Calculated properties

| Crystal | Symmetry | Functional | Result |
|---|---|---|---|
| YCu3Te3 | R-3 | r²SCAN+rVV10 | volume per atom 23.4 Å^3/atom |
| NbW | No. 74 | DFT-r2SCAN | spin polarization P of the electric current (P < 0 for minority spin) 0.0 % |
| Sr3SnSe4 | R3m | r²SCAN+rVV10 | electron DOS mass 0.28 m_e; minimum directional electron effective mass 0.21 m_e; electron effective mass in the heaviest direction 0.35 m_e; energy separation to the next conduction band at the CBM 0.16 eV; hole density-of-states effective mass 0.15 m_e; lowest hole effective mass in any crystal direction 0.14 m_e |
| Rb2TeI2Cl4 | No. 2 | r²SCAN+rVV10 | ρ_calc 3.72 g/cm^3; E_coh 2.67 eV/atom |